DFT results

A sheet of VS2 (Cmce) (4 layers) was studied in rev-vdW-DF2, where its vacuum work function equals 6.2 eV.